Simulation summary

m-ZrO$_2$($\bar{1}$11) hydroxylated with 4.5 bridging OH nm⁻², H2 adsorbed on a full inhibitor layer of butylphosphonic acid (bound by BuPO3H2 + OH* → PC4H10O3* + H2O; 4.5 per nm²), at a gas pressure of 10 Pa, in a 1.33 nm² simulation cell / transition-state theory on ωB97M-V//r²SCAN+rVV10 (remark: r2SCAN+rVV10 missed its lab check on layers' densities and losses; the reference surface relaxed to a lower form) / log10 of the equilibrium site occupancy (fraction of sites) by the intact molecule at 250 °C, neglecting reactions -6.5
methylated amorphous SiO2 (a model of SiOCH), with 2.8 Si-CH3 and 1.4 OH per nm², carrying the product of C-H* + RuO4 → C-(RuO4·H)*, H2 adsorbed, at a gas pressure of 10 Pa, in a 1.45 nm² simulation cell / transition-state theory on ωB97M-V//r²SCAN+rVV10 (remark: not checked against measurements; one patch of a glass that a learned potential made; the slab may have a lower form) / log10 of the equilibrium site occupancy (fraction of sites) by the intact molecule at 250 °C, neglecting reactions -8.1